Formula, System, Functional, ⁷⁵As nuclear quadrupole coupling constant [MHz], Spin density integrated over the atom's Voronoi cell [electrons]
ZB gallium monoarsenide, "Ti atom occupying a Ga lattice site, charge 0, spin 1/2, about D2d symmetry, nucleus: As with 4 Ga at 2.45 to 2.46 Å, 6.18 Å from the atom with the most spin, mean of 4 alike", DD-PBE0 on HSE06 geometries, 2.61, -0.002